DFT results

When Zr_ads on Si-terminated C49-ZrSi$_{2}$(130) (ideal cut, lowest-energy termination) is calculated with r2SCAN meta-GGA (remark: not checked against measurements; its lowest form is Si vacancy plus Si adatom plus Zr adatom; may depend on the cell's size; uses lower magnetic states in which it wasn't relaxed; this ideal face wouldn't be stable in equilibrium), the effective formation energy, measured from the perfectly stoichiometric bulk crystal at 300 °C is 1.68 eV.
We ran r2SCAN meta-GGA on the Si adatom on Si-terminated C11b MoSi2(112) (top atoms shifted to the lowest form found in the cut's own cell) (remark: not checked against measurements; may depend on the cell's size; this form of the face wouldn't be stable in equilibrium; may not be converged with the cell's size) and found that its effective formation energy, measured from the perfectly stoichiometric bulk crystal at 300 °C is 0.08 eV.
We ran RPBE on the silicon vacancy at the calcium/silicon-terminated (10$\bar{1}$1) face of CaSi$_{2}$ in the R$\bar{3}$m structure (ideal cut, lowest-energy termination) (remark: not checked against measurements; may depend on the cell's size; uses lower magnetic states in which it wasn't relaxed; this ideal face wouldn't be stable in equilibrium) and found that its effective formation energy, measured from the perfectly stoichiometric bulk crystal at 300 °C is 0.44 eV.
When the niobium vacancy at the niobium/silicon-terminated (11$\bar{2}$0) face of NbSi$_{2}$ in the C40 structure (ideal cut, lowest-energy termination) is calculated with DFT (PBEsol) (remark: not checked against measurements; this ideal face wouldn't be stable in equilibrium), the effective formation energy, measured from the perfectly stoichiometric bulk crystal at 300 °C is 0.38 eV.
We ran RPBE on the Ti adatom on TiSi$_{2}$(011) (C54 phase, Si-terminated) (top atoms shifted to the lowest form found in the cut's own cell, with a the shortest axis and c the longest) (remark: not checked against measurements; its lowest form is Si vacancy plus Si adatom plus Ti adatom; a lower form of the defect may exist; uses lower magnetic states in which it wasn't relaxed; this form of the face wouldn't be stable in equilibrium) and found that its effective formation energy, measured from the perfectly stoichiometric bulk crystal at 300 °C is 0.30 eV.